Simulation summary

a-InGaZnO4 (6.9 OH/nm²), surface Ga atom (bonded to 4 O, and to N of the adsorbate; 0.8 Å below the adsorbate-free surface's top heavy atom) beside intact adsorbed Zr(NMe2)4, 0.86 nm⁻² coverage by r2SCAN ΔSCF on r2SCAN+rVV10 geometries (remark: its lab check passed, but had no case like this; one small patch, and a learned potential made the glass; the surface is metastable, as it has a lower form; at best metastable, as a reacted form is lower) → Ga 2p3/2 chemical shift referenced to the substrate's own Ga 2p3/2 line 0.01 eV, Ga 2p3/2 core-level shift excluding final-state screening, relative to the same line of the substrate -0.19 eV, Ga 2p3/2 final-state shift vs. the substrate line 0.20 eV